Crystal & Space group & Case & experiment & Theory & Remark & Valence band maximum below the vacuum level [eV] \\
\hline
BaSnS3 & No. 62 & (010) facet, 7.9 Å slab & - & r2SCAN & - & 5.6 \\
BaIn2Te4 & No. 97 & (100) facet, 16.9 Å slab & - & LDA & - & 5.6 \\
In5P4Sb & - & (010) film, ~11 Å thick ({110} of the parent cubic lattice), outermost P replaced by As & - & PBEsol & - & 4.5 \\
InGa5TeSe5 & - & neutral indium antisite on the gallium site (site 1 of 5) in a sheet, supercell of 36 atoms & - & r2SCAN+rVV10 & doubtful & 5.7 \\
CsHS2O7 & No. 2 & (001) facet, 8.6 Å slab & - & PBEsol & - & 7.1 \\
pyrite-type GeN2 & Pa-3 & (001) surface, 4.7 Å film & - & HISS & - & 6.0 \\
KMnSbI6 & No. 149 & (11-20) facet, 15.1 Å slab & - & LDA & - & 6.1 \\
LiBaBi & No. 194 & (11-20) facet, 7.5 Å slab & - & revTPSS & - & 3.3 \\
Zn2Ge3O8 & No. 12 & (100) facet, 9.6 Å slab & - & r2SCAN & - & 6.7 \\
BeZn2Te3 & No. 156 & (11-20) facet, 8.4 Å slab & - & TASK & - & 5.5 \\
Cd2HgO3 & No. 166 & (11-20) facet, 6.8 Å slab & - & r2SCAN & - & 5.3 \\
SbSeCl & No. 11 & sheet, 1L & - & HSE12s & - & 6.6 \\
CdTe & Pbca & (010) surface, 18.4 Å film & CdTe (phase not stated): ionisation energy = 5.78 eV (photothreshold) & WC & - & 5.3 \\
BaSF & No. 12 & (100) facet, 5.9 Å slab & - & vdW-DF3-opt1 & - & 3.6 \\
TiHf2S6 & No. 162 & sheet, 1L & - & HSE06 & - & 6.8 \\
BiVO4 & No. 5 & (100) facet, 12.6 Å slab & - & r2SCAN & - & 8.0 \\